Computed values

LuLaSbTe (space group R3m) was studied in r2SCAN, where its heat of formation equals -1.51 eV atom⁻¹.